Calculated properties

- Al$_{2}$SrH$_{2}$ [#164], n-type conduction: HSE06 with spin–orbit coupling S at carrier concentration 1e+18 cm⁻³ and T = 300 K -25 uV/K, S at carrier concentration 1e+19 cm⁻³ and T = 300 K -26 uV/K, S at carrier concentration 1e+20 cm⁻³ and T = 300 K -34 uV/K, S at carrier concentration 1e+21 cm⁻³ and T = 300 K -22 uV/K